{"formula": "wurtzite AlN", "sg": "P63mc", "case": "Mg on Al's site next to a vacancy of Al, charge 0, spin 1, about Cs symmetry, nucleus: Al with 4 N at 1.83 to 1.89 Å, 1.89 Å from the atom with the most spin, mean of 2 alike", "xc": "DD-PBE0 on HSE06 geometries", "remark": "the ground state is unsure; may be spin-contaminated; the isotropic part lacks core polarization", "isotropic ²⁷Al hyperfine coupling a [MHz]": -13.7, "axial ²⁷Al hyperfine coupling b (A∥ = a + 2b) [MHz]": 0.64}
{"formula": "alpha-Al2O3", "sg": "R-3c", "case": "Na on Al's site, charge +1, spin 3/2, about C3 symmetry, nucleus: Al with 6 O at 1.83 to 2.00 Å, 1.86 Å from the atom with the most spin, mean of 3 alike", "xc": "DD-PBE0 on HSE06 geometries", "remark": "the ground state is unsure; the isotropic part lacks core polarization", "isotropic ²⁷Al hyperfine coupling a [MHz]": -5.71, "axial ²⁷Al hyperfine coupling b (A∥ = a + 2b) [MHz]": 0.33}